Computed values

An In atom (neighbours O at 2.10, 2.15, 2.15, 2.15, 2.21 and 2.52 Å; nearest metal Zn at 2.92 Å; 3.08 Å from the defect) at interstitial H (charge 0; as H on metal; nearest metals Zn at 1.8 Å, Zn at 2.1 Å, In at 2.6 Å, Zn at 2.8 Å and In at 3.1 Å) in amorphous InGaZnO4 (cooled at 3 K/ps) was studied in r2SCAN (remark: a learned potential made the glass; the structure isn't a minimum in HSE06; this method's Ga and In couplings were 30 to 70% too small in two measured radicals; the isotropic part lacks core polarization; this form is never the stable one in HSE06), where its isotropic hyperfine interaction with the indium-115 nucleus equals -20.4 MHz, its principal ¹¹⁵In hyperfine coupling constant of least magnitude equals -20.0 MHz, its ¹¹⁵In hyperfine coupling tensor principal component (intermediate in magnitude) equals -20.2 MHz and its ¹¹⁵In HFCC (largest-magnitude principal component) equals -21.0 MHz.